Simulation summary

CuZnS2 in P-4m2 was studied in a calculation of the electrons' pair interaction (RPA screening on LDA's bands, with Morel-Anderson retardation), where its Coulomb repulsion μ* for phonons of 25 meV equals 0.11.